Mn2Ti3 in P4/mmm, No. 123, Cd replacing Mn (CdMn) (site 1 of 2), site fraction 1/16 by r²SCAN (remark: doubtful) → largest spin moment on one atom 3.247 μB